Calculated properties

[DFT (r2SCAN)] cubic Co21Sn2B6 (space group Fm-3m): saturation magnetization = 1.08 T, spin polarization P at the Fermi energy = -51 % [measured: saturation moment per atom = 0.514 μB (tau (Cr23C6 type), per Co atom, extrapolated to 0 K and infinite field)]
[r²SCAN+rVV10] cubic Cu3MoTe4 (space group P-43m): saturation magnetization = 0.058 T, spin polarization P at the Fermi energy = 100 %
[r²SCAN+U] Sr2CrF8 (space group C2/m): saturation magnetization = 0.14 T
[r²SCAN+U] monoclinic NaMgMnCl6 (space group C2/c): saturation magnetization = 0.22 T
[r²SCAN+rVV10] monoclinic KPb2NpBr8 (space group P2/m): saturation magnetization = 0.11 T
[r²SCAN+rVV10] monoclinic LiIn2NpCl6 (space group C2/m): saturation magnetization = 0.17 T
[r²SCAN+rVV10] VBi (space group Pmma): saturation magnetization = 0.018 T, spin polarization P at the Fermi energy = -9 %
[DFT (r2SCAN)] rhombohedral Y3Mn2Fe7 (space group R-3m): saturation magnetization = 1.29 T, spin polarization P at the Fermi energy = -40 %
[DFT (r2SCAN)] BaSr2 (space group Cmcm): saturation magnetization = 0.006 T, spin polarization P at the Fermi energy = -3 %
[r²SCAN+U+rVV10] cubic Fr2MoBr6 (space group Fm-3m): saturation magnetization = 0.074 T
[DFT (r2SCAN)] trigonal SrYOsO6 (space group P-31c): saturation magnetization = 0.086 T, spin polarization P at the Fermi energy = 100 %
[r²SCAN+U] Sr4Ti3TaO12 (space group Im-3m): saturation magnetization = 0.045 T, spin polarization P at the Fermi energy = 60 %
[r²SCAN+U] trigonal CaLa2Mn3O9 (space group P-3c1): saturation magnetization = 0.74 T, spin polarization P at the Fermi energy = 100 %
[r²SCAN+U] monoclinic Pu2ICl3 (space group C2/m): saturation magnetization = 0.60 T
[DFT (r2SCAN)] rhombohedral NiCo3As3S5 (space group R3): saturation magnetization = 0.13 T, spin polarization P at the Fermi energy = 100 %
[DFT (r2SCAN)] tetragonal FeRhPt6 (space group P4/mmm): saturation magnetization = 0.67 T, spin polarization P at the Fermi energy = -31 %